Simulation summary

single Sb adatom at an A step (with a square microfacet) of Ru(0001) | DFT (PBEsol) | distance to the nearest Ru atom (at the step's foot) 2.72 Å | Bader charge (at the step's foot) 0.17 e | magnitude of its Hirshfeld spin moment (at the step's foot) 0.00 μB